intermediate of the gas-phase ligand exchange Ti(N(CH3)2)2Cl2 + AlH3 → TiH(N(CH3)2)2Cl + AlH2Cl, S = 0, new bonds formed and old bonds not yet broken by ωB97X-D3(BJ) → Ti–Cl distance (bond broken in the reaction) 2.48 Å, MBO(Ti–Cl) for the bond broken during the reaction 0.57, Al–H distance (bond broken in the reaction) 1.66 Å, MBO(Al–H) for the bond broken during the reaction 0.52, distance between the Ti and H atoms that become bonded in the reaction 1.87 Å, titanium-hydrogen bond order from Mayer analysis for the bond that the reaction forms 0.39
intermediate in the gas-phase exchange of ligands between TiH3Cl and BH3 to give TiH4 and BH2Cl, S = 0, new bonds formed and old bonds not yet broken by ωB97X-D3(BJ) → Ti–Cl distance (bond broken in the reaction) 2.44 Å, MBO(Ti–Cl) for the bond broken during the reaction 0.49, B–H distance (bond broken in the reaction) 1.25 Å, MBO(B–H) for the bond broken during the reaction 0.74, distance between the Ti and H atoms that become bonded in the reaction 1.99 Å, titanium-hydrogen bond order from Mayer analysis for the bond that the reaction forms 0.25
gas-phase ligand-exchange reaction TiH3Cl + SiH4 → TiH4 + SiH3Cl by ωB97X-D3(BJ) → Ti–Cl bond distance (reacting bond, first reactant) 2.17 Å, Mayer bond order of the first reactant's reacting titanium–chlorine bond 1.12, Hirshfeld charge of Ti in the first reactant 0.52 e, d(Si–H) of the reacting bond in the second reactant 1.48 Å, Mayer bond index for the Si-H bond that reacts in the second reactant 0.96, Hirshfeld (stockholder) charge of silicon in the second reactant 0.29 e
reactant complex of the gas-phase ligand exchange Ti(N(CH3)2)2Cl2 + BH3 → TiH(N(CH3)2)2Cl + BH2Cl, multiplicity: singlet by ωB97X-D3(BJ) → Ti–Cl distance (bond broken in the reaction) 2.31 Å, MBO(Ti–Cl) for the bond broken during the reaction 0.79, B–H distance (bond broken in the reaction) 1.21 Å, MBO(B–H) for the bond broken during the reaction 0.93, distance between the Ti and H atoms that become bonded in the reaction 3.26 Å, titanium-hydrogen bond order from Mayer analysis for the bond that the reaction forms 0.00
gas-phase protolysis TiCp(OH)2Cl + H2O → TiCp(OH)3 + HCl by ωB97X-D3(BJ) → Ti–Cl bond distance (reacting bond, first reactant) 2.25 Å, Mayer bond order of the first reactant's reacting titanium–chlorine bond 1.01, Hirshfeld charge of Ti in the first reactant 0.47 e, d(H–O) of the reacting bond in the second reactant 0.96 Å, Mayer bond index for the H-O bond that reacts in the second reactant 1.00